scalar-relativistic PBE0 gives a two-atom system of uncharged V and Os in free space (lowest electronic state found, relative to the separate atoms) (remark: not checked against measurements; lacks spin-orbit coupling, which matters here) an interaction potential at an internuclear distance of 1.6 Å of -0.186 eV and an interaction potential at an internuclear distance of 1.8 Å of -2.799 eV. RPBE//rev-vdW-DF2 predicts that the reaction BF* → B* + F* on Mo(321) precovered with 23.4 B per nm² (1.11 nm² cell) (remark: the layer has a lower arrangement that the search missed) has a barrier height from the adsorbed reactant to the transition state of 1.14 eV and a transition-state destabilization relative to the clean surface, both energies referenced to the gas (positive = less stable) of 0.78 eV.